DFT results

r2SCAN+rVV10 gives a Ti-for-Hf substitution in Hf₄AlP (space group P4/mcc) (1 out of 16) (remark: doubtful: it includes the strain energy of another functional's geometry) a ΔE_sub of 0.24 eV.